Simulation summary

compound, space group, functional, remark, magnetization M [μ_B/atom]
Ba2ScO5B, "Pnma, No. 62", r²SCAN, -, 0.0
LuZr2Mo6, P-3m1, PBE, -, 0.0
TaSnS2, "P6_3/mmc, No. 194", r2SCAN+rVV10, -, 0.0
Pd2HfMg2, "I4/mmm, No. 139", r²SCAN, -, 0.0
Ni2USi2, "I4/mmm, No. 139", r²SCAN, -, 0.0
Sn2HfS6, "P-31m, No. 162", r2SCAN+rVV10, -, 0.0
NpOSe, P4/nmm, r²SCAN, the magnetic order is undecided, 1.0
Ru2MoTiP2, "P2_1/m, No. 11", r²SCAN, the magnetic order is undecided, 0.1
SiS2, "C2, No. 5", r²SCAN, -, 0.0
CaCuSb, P4/nmm, r²SCAN, -, 0.0
chalcopyrite ZnSiP2, -, rev-vdW-DF2, -, 0.0
PaLa2PO4, "R-3m, No. 166", r²SCAN, -, 0.0
NbCoBa2O6, "I4/mmm, No. 139", r²SCAN, -, 0.0
BaCs2KrO2, "R-3m, No. 166", rev-vdW-DF2, -, 0.0
cubic Zr2C, -, r²SCAN, -, 0.0
GdRb7O5, "P1, No. 1", r²SCAN, the magnetic order is undecided, 0.5
In11BiGe12O42, "P-3m1, No. 164", r²SCAN, -, 0.0
Ag2Pt2Ba, "I4/mmm, No. 139", PBE, -, 0.0
CeO, "Fm-3m, No. 225", PBE, -, 0.0
Ir3ZrB2, "P6/mmm, No. 191", r²SCAN, -, 0.0
Sr2Br3Cl, "Pn-3m, No. 224", r2SCAN+rVV10, -, 0.0
Sn2CuRhLa, "P4/nmm, No. 129", r²SCAN, -, 0.0
MgRh6As4, P-6m2, PBE, -, 0.0
K2NaInO3, Cmme, r²SCAN, -, 0.0